Simulation summary

formula & case & theory & remark & log10 of the reaction probability per collision from the gas (300 °C, if the layer doesn't block it) \\
\hline
bond scission HCHO* → HCO* + H* on Mo(110) bearing 1.1 coadsorbed toluene per nm² & in-plane cell area 1.75 nm² & harmonic transition-state theory on r2SCAN+rVV10//rev-vdW-DF2 & the same calculation in rev-vdW-DF2 missed its lab check on clean surfaces' barriers; any barrier to entering the layer is left out & 0.0 \\
reaction Al(N(CH3)2)3* → Al(N(CH3)2)2* + N(CH3)2* on Al-terminated θ-CuAl2(001) precovered with 6.6 I per nm² & in-plane cell area 1.83 nm² & harmonic transition-state theory on RPBE//rev-vdW-DF2 & the surface itself rearranges; only an estimate, as no saddle converged; may be too fast, as any rise to the separated fragments isn't counted; further bonds break past the saddle & -44.6 \\
the reaction NH3* → NH2* + H* on Ru(0001) precovered with 2.9 CH2CHCH2 per nm² & 1.02 nm² cell & harmonic transition-state theory on rev-vdW-DF2 & this method missed its lab check on clean surfaces' barriers; any barrier to entering the layer is left out & -3.9 \\
reaction Ir(MeCp)(chd)* → Ir(cyclo[C(CH2)CHCHCHCH])(chd)* + H* on Ir(211) precovered with 5.5 H per nm² & 1.82 nm² cell, chd: 1,3-cyclohexadiene & harmonic transition-state theory on RPBE//rev-vdW-DF2 & may be too fast, as any rise to the separated fragments isn't counted & -9.4 \\
SiH$_4$* → SiH$_3$* + H* step on rhodium(111) carrying 2.5 preadsorbed N,N'-dimethylacetamidinate (Me-amd) ligands per nm² & 1.57 nm² cell, Me-amd: N,N'-dimethylacetamidinate & harmonic transition-state theory on optB88-vdW//rev-vdW-DF2 & the same calculation in rev-vdW-DF2 missed its lab check on clean surfaces' barriers; the path may rise further; only an estimate, as no saddle converged & -1.1 \\
cleavage of Si$_2$H$_6$* into SiH$_3$SiH$_2$* + H* on a NbSi$_2$(10$\bar{1}$2) slab terminated by Si and pre-covered by 7.8 CH$_3$ per nm² & in-plane cell area 1.53 nm² & harmonic transition-state theory on rev-vdW-DF2 & this method missed its lab check on clean surfaces' barriers; the surface itself rearranges; the layer rearranges into a higher form than its reference, and a lower one may exist; may include a further rebuilding of the surface; any barrier to entering the layer is left out; only an estimate, as no saddle converged & -3.7 \\
elementary step SiH$_3$Cl* → SiH$_3$* + Cl* on the Si termination of TaSi$_2$(10$\bar{1}$2) at 7.9 nm⁻² Br precoverage & in-plane cell area 1.53 nm² & harmonic transition-state theory on optB88-vdW//rev-vdW-DF2 & the same calculation in rev-vdW-DF2 missed its lab check on clean surfaces' barriers; the layer has a lower arrangement that the search missed; the surface itself rearranges; the layer rearranges into a higher form than its reference, and a lower one may exist; may include a further rebuilding of the surface & -20.3 \\
reaction NiCp(NO)* → Ni(NO)* + (Cp)* on Al/Ni-terminated NiAl(110) precovered with 10.7 H per nm² & in-plane cell area 0.94 nm² & harmonic transition-state theory on rev-vdW-DF2 & this method missed its lab check on clean surfaces' barriers; the barrier may be too high, as the path starts above the reactants' lowest state; the saddle has no imaginary mode on a rigid slab; the layer rearranges into a higher form than its reference, and a lower one may exist; may be too fast, as any rise to the separated fragments isn't counted & -17.6 \\